Calculated properties

TM gives VW5Sn2 (P-4m2) (remark: doubtful: it includes the strain energy of another functional's geometry) a formation energy of 0.14 eV/atom.
r2SCAN predicts that NiAlSn (F-43m) has a formation energy of -0.36 eV/atom.
PET-MAD-S 1.6 (machine-learned potential) gives PbCdSn2Se4 (P-1) a formation energy of -0.53 eV/atom.
AM05 gives CdSnZn2Te4 (Aem2) (remark: doubtful: it includes the strain energy of another functional's geometry) a formation energy of -0.17 eV/atom.
HSE06 predicts that AuIF6 (R-3) (remark: doubtful: it includes the strain energy of another functional's geometry) has a formation energy of -1.17 eV/atom.
PBEsol gives calcium nickel titanium oxide (Ca3NiTiO6) (R-3c, #167) a formation energy of -2.68 eV/atom.
PET-OMAD-S (machine-learned potential) gives Pt2AuSn4 intermetallic (R-3m, #166) a formation energy of -0.45 eV/atom.
AM05 predicts that WRuCu intermetallic (I4mm, #107) has a formation energy of 0.20 eV/atom.
HSE06 predicts that Al4In2N3P3 (P3m1, #156) (remark: doubtful: it includes the strain energy of another functional's geometry) has a formation energy of -0.45 eV/atom.
PET-MAD-S 1.6 (machine-learned potential) predicts that B6N3As2Sb (Cm) has a formation energy of 0.13 eV/atom.
HSE06 predicts that ordered HgBeS1.5Te0.5 (P4mm, #99) (remark: doubtful: it includes the strain energy of another functional's geometry) has a formation energy of -0.19 eV/atom.
SevenNet-l3i5 (machine-learned potential) gives ordered Hf0.5Ti1.5Sn (P-3m1, #164) a formation energy of -0.32 eV/atom.
LDA predicts that C5Mo2Si2Ta (P3m1, #156) has a formation energy of 0.27 eV/atom.
rev-vdW-DF2 gives tin selenide (SnSe) (Imm2, #44) a formation energy of -0.47 eV/atom. Experimentally, SnSe (Pnma) has a formation enthalpy of -94.1 kJ/mol (298 K).
PET-OMAD-S (machine-learned potential) gives hafnium vanadium carbide (Hf5VC6) (C2/m, #12) a formation energy of -0.88 eV/atom.
r2SCAN+rVV10 gives hafnium zirconium titanium oxide (HfZrTiO6) (I4mm, #107) (remark: doubtful: it includes the strain energy of another functional's geometry) a formation energy of -3.60 eV/atom.
TM gives Os4Pt5 intermetallic (I4/mmm, #139) a formation energy of 0.08 eV/atom.
r2SCAN predicts that gallium niobium oxide (GaNbO4) (P1, #1) has a formation energy of -2.55 eV/atom.
PBEsol predicts that gold bismuth sulfide (AuBiS) (P1, #1) (remark: doubtful: the cell's symmetry or starting geometry may have kept it from a lower structure) has a formation energy of 0.04 eV/atom.
r2SCAN predicts that WCuAl (Imma) has a formation energy of -0.13 eV/atom.
r2SCAN predicts that lanthanum iridium tin silicide (LaIr2SnSi) (I4mm, #107) has a formation energy of -0.88 eV/atom.
HSE06 gives SrIn (Pm-3m) a formation energy of -0.47 eV/atom.
vdW-DF predicts that ordered Zn0.5Hg0.5S0.75Te0.25 (R3m, #160) (remark: doubtful: it includes the strain energy of another functional's geometry) has a formation energy of -0.46 eV/atom.
WC gives ScPdGa (P63/mmc) (remark: doubtful: it includes the strain energy of another functional's geometry) a formation energy of -0.87 eV/atom.
rVV10 predicts that C8H5FN2O6 (P-1, #2) has a formation energy of -0.37 eV/atom.
PBEsol gives IrRh2Co2Pt3 intermetallic (Fmmm, #69) a formation energy of -0.01 eV/atom.
r2SCAN predicts that AuRhGeS4 (Imma) has a formation energy of -0.42 eV/atom.
LDA gives ruthenium rhodium phosphide (RuRhP) (F-43m, #216) a formation energy of -0.57 eV/atom.
PET-OMat-S (machine-learned potential) gives Rh3Ni3Ru2Al8 (P4/mmm) (P4/mmm order with 83% unlike pairs) a formation energy of -0.82 eV/atom.
LDA predicts that Br3Cd3Sb (Pm-3m, #221) has a formation energy of -0.64 eV/atom.
r2SCAN gives La2O7Si2 (Fd-3m, #227) a formation energy of -3.14 eV/atom.
r2SCAN predicts that CoAlSn intermetallic (I4mm, #107) has a formation energy of 0.16 eV/atom.